Calculated properties

| Crystal | Space group | System | Method | Result |
|---|---|---|---|---|
| NbWS4 | Cm | - | LDA | density of states within about 0.2 eV of the Fermi level 0.451 states/eV per atom |
| HfVO4 | - | (010) film, about 13 Å thick ({110} on the underlying tetragonal axes), with S for the outermost O | PBEsol | mean distance to the nearest neighbour 1.980 Å; height between the outermost atoms 13.65 Å; distance from a replaced site to the nearest atom of the rest of the film 2.268 Å |